Calculated properties

PBEsol on r2SCAN geometries predicts that Mo migration by the vacancy mechanism in NiAl [Pm-3m] (on Al's site, paired with a vacancy of Al) (remark: not checked against measurements; activation energies built on it missed their lab check) has a migration barrier (in all three dimensions) of 2.31 eV and a top of the highest hop in which the guest moves (above the lowest guest-vacancy pair) of 2.31 eV.
r2SCAN+rVV10 gives wurtzite AlN with 16.7% B on the cation sublattice, the B atoms occupying only every other basal plane (stress-free, Al40B8N48 cell, lowest unconstrained path found for polarization reversal in 48 formula units) (remark: not checked against measurements) a switching barrier of 80.0 meV per formula unit.
HSE06 (partly with r2SCAN force constants) + T-matrix and Boltzmann transport gives oxygen-site sulfur (S(O)) in alpha-aluminum oxide [#167] (neutral, 1e20 defects/cm³, 300 K, relaxation-time approximation) (remark: the same calculation in r2SCAN missed its lab check) a phonon frequency (below which 50% of the heat is carried) of 4.3 THz and a phonon mean free path (below which 50% of the heat is carried) of 61 nm.
LAK on r2SCAN geometries predicts that an O atom (neighbours Zn at 1.95 Å (which has 4 O), Zn at 1.96 Å (3 O), Zn at 1.97 Å (4 O), Zn at 2.00 Å (4 O); 3.31 Å from the defect) at an O vacancy (charge +1; the missing O was bonded to 4 Zn; nearest metals Zn at 1.7 Å, Zn at 2.1 Å, Zn at 2.1 Å, Zn at 2.6 Å and Zn at 3.2 Å) in amorphous GaZnO_x (Ga/Zn = 1/2) (remark: not checked against measurements; a learned potential made the glass; this form is never the stable one in HSE06) has an isotropic ¹⁷O hyperfine coupling of -42.4 MHz, a principal ¹⁷O hyperfine value (smallest in size) of -35.6 MHz, a principal ¹⁷O hyperfine value (middle in size) of -35.8 MHz and a principal ¹⁷O hyperfine value (largest in size) of -55.9 MHz.